Computed values

With DFT (PBEsol), we obtain for RuRh3 in Pm-3m (lattice fixed to that of Rh3Co) a softest optical mode frequency at q = 0 (negative if unstable) of 199.6 cm-1.
Calculations on CdScAsSe in R3m with PET-OMat-S (machine-learned potential) yield an atomic volume of 29.3 A^3/atom.